Na2Mn2Cl7 [C2/m] by r²SCANh => net moment 0.82 μB per atom
ScTa2B4 [Immm] by PBE => net moment 0.00 μB per atom
CsLi3Cd2S4 [I-4m2] by HSE06 => net moment 0.00 μB per atom
C8H10S2 [P1] by r²SCAN+D4 => net moment 0.00 μB per atom
KCr(SeO4)2 [C2/m] by r2SCAN => net moment 0.00 μB per atom
Cs4Sn3Br12 [R-3m] by r²SCAN+rVV10 => net moment 0.00 μB per atom
CaRh3SiB [P-6m2] by r2SCAN => net moment 0.00 μB per atom
Ca4Sb2O [P21/m] by r²SCAN+rVV10 => net moment 0.00 μB per atom